DFT results

first transition state in the aqueous oxidation of the Si-H bond of SiH3-H by HO2⁻, 3 further explicit waters, etchant at 1 mol/L, multistep oxidation; at this point: Si-O forms
functional: B3LYP-D4/C-PCM
Si-H distance (bond to the leaving group): 1.483 Å
magnitude of the imaginary frequency: 33 cm-1
Si-O distance (forming bond): 2.674 Å
angle between the forming bond and the bond to the leaving group: 74 degrees

second transition state in the aqueous oxidation of the Si-H bond of Si(SiH3)3-H (a cluster model of silicon) by H2O2 with NH3, 3 further explicit waters, etchant at 1 mol/L, its parts already together, multistep oxidation; at this point: H-O forms, Si-H breaks and O-O breaks
functional: B3LYP-D4/C-PCM
Si-H distance (bond to the leaving group): 1.581 Å
magnitude of the imaginary frequency: 656 cm-1

second transition state in the aqueous oxidation of the Si-H bond of Si(OSiH3)3-H (a cluster model of silicon's native oxide) by H2O2 with NH3, 3 further explicit waters, etchant at 1 mol/L, its parts already together, multistep oxidation; at this point: H-O forms, Si-H breaks and O-O breaks
functional: B3LYP-D4/C-PCM
Si-H distance (bond to the leaving group): 1.594 Å
magnitude of the imaginary frequency: 619 cm-1

gaseous SiH(OMe)2⁺, singlet, cation of: hydridodimethoxosilicon
functional: ωB97X-D3(BJ)
Si-H distance (center to ligand): 1.454 Å
Si-O distance (center to ligand): 1.554 Å
H-Si-O angle: 116 degrees
O-Si-O angle: 128 degrees

gas-phase reaction SiCl(CH3)3 + SiH(NH2)3 → SiH(CH3)3 + SiCl(NH2)3, second reactant: a molecular model of a hydride on nitride; surface modeled: silicon nitride
functional: ωB97X-D3(BJ)
Si-H distance (new bond in the first product): 1.49 Å
Si-H Mayer bond order (new bond in the first product): 0.94
Hirshfeld charge on the Si in the first product: 0.36 e
Si-Cl distance (new bond in the second product): 2.07 Å
Si-Cl Mayer bond order (new bond in the second product): 1.10
Hirshfeld charge on the Si in the second product: 0.44 e

second transition state in the aqueous cleavage of the Si-H bond of Si(OSiH3)3-H (a cluster model of silicon's native oxide) by HF with acetic acid, 3 further explicit waters, etchant at 1 mol/L, its parts already together, associative path; at this point: Si-H breaks and H transfer
functional: B3LYP-D4/C-PCM
Si-H distance (bond to the leaving group): 1.824 Å
magnitude of the imaginary frequency: 852 cm-1

gas-phase oxidative addition Ru(cymene) + SiH2Cl2 → RuH(SiHCl2)(cymene), cymene: p-cymene
functional: ωB97X-D3(BJ)
Si-H distance (broken bond, in the product): 2.25 Å
Si-H Mayer bond order (broken bond, in the product): 0.17
Ru-Si distance (new bond in the product): 2.22 Å
Ru-Si Mayer bond order (new bond in the product): 0.99
Ru-H distance (new bond in the product): 1.61 Å
Ru-H Mayer bond order (new bond in the product): 0.76

gas-phase ligand exchange MoH2Cp2 + SiH2Cl2 → MoHCp2Cl + SiH3Cl
functional: ωB97X-D3(BJ)
Si-H distance (new bond in the second product): 1.48 Å
Si-H Mayer bond order (new bond in the second product): 0.95
Hirshfeld charge on the Si in the second product: 0.34 e